Calculated properties

r²SCAN+rVV10 run on amorphous Hf2Si2O5N2, reaction Hf-O + NH3 → Hf-NH2 + H-O of one molecule with one Hf-O bond, at one 2.33 Å bond picked as typical, with the attacked Hf bonded to 5 O and 2 N, and the leaving O to 1 Si and 2 Hf at angles of 87° and 108° to the bond, at the transition state (remark: a learned potential made the glass; other bonds change too; the attacked bond doesn't fully break) finished: imaginary normal-mode frequency with the remainder of the glass matrix immobilized = 433 cm-1, separation between the Hf under attack and the departing O = 2.82 Å, Hf–N distance (attacked atom to the molecule's N) = 2.28 Å, separation between the incoming molecule's N and the transferred H = 1.44 Å, O···H distance (leaving atom to transferred atom) = 1.07 Å